MgZnS2 (Pmc21)
functional: DFT-PBEsol
relative energy vs. the R3m polymorph: -9.11 meV atom⁻¹

rhombohedral CGaV2 (R-3m)
functional: RPA@r2SCAN
relative energy vs. the R3m polymorph: 50.75 meV atom⁻¹

AlTe (R-3m)
functional: PET-OMat-S (machine-learned potential)
remark: doubtful: it includes the strain energy of another functional's geometry
relative energy vs. the R3m polymorph: -1.37 meV atom⁻¹

wurtzite germanium carbide
functional: GFN1-xTB (tight binding)
relative energy vs. the R3m polymorph: 8.01 meV atom⁻¹

wurtzite magnesium telluride (P6_3mc)
functional: PET-MAD-S 1.6+D3(BJ) (machine-learned potential)
relative energy vs. the R3m polymorph: 0.54 meV atom⁻¹

ε-indium(II) selenide
functional: PET-MAD-S 1.6 (machine-learned potential)
remark: doubtful: it includes the strain energy of another functional's geometry
relative energy vs. the R3m polymorph: -0.10 meV atom⁻¹